First-principles data

Si30C10O55H30 model of organosilicate glass (SiCOH) with a methyl-to-silicon ratio of 1:3, reaction Si-CH3 + CH3OH → Si-OCH3 + CH4 of one molecule with one Si-CH3 bond, in the activated complex, from one site chosen for its low-lying saddle point, scissile bond 1.84 Å, target Si with a first shell of 3 O and 1 C, leaving C with 3 H and 1 Si at 110°, 111° and 112° to the scissile bond by r2SCAN+rVV10 (remark: the glass is a bond-switching model) => magnitude of the imaginary frequency with all other glass atoms fixed 1129 cm-1, d(Si–C) between the attacked and leaving atoms 2.19 Å, Si–O_mol distance at the attacked Si 1.76 Å, distance d(O–H) between the molecule's O and the H being transferred 1.12 Å, interatomic distance between the departing C and the migrating H 1.50 Å